First-principles data

| compound | symmetry | system | functional | result |
|---|---|---|---|---|
| hexagonal ordered W$_{0.5}$Mo$_{0.5}$S$_2$ | P-6m2 | H in an interstitial position | the study of a defect (r²SCAN+rVV10, against HSE06's band edges, with one trapped carrier's self-interaction removed) | defect formation energy for a midgap Fermi level, minimized over the allowed atomic chemical potentials 2.09 eV |
| Ni2MoO6 | P-31m | - | r²SCAN+U | largest atom-resolved magnetic moment 1.64 μ_B; saturation magnetic polarisation J$_s$ 0.00 T; FM stabilisation energy against the most favourable competing order -15 meV per magnetic atom |
| TiWN2 | P63/mmc | - | r2SCAN | bulk modulus B$_0$ 335 GPa |
| Ni6InTe2 | I4mm | - | r2SCAN | bulk modulus B$_0$ 119 GPa |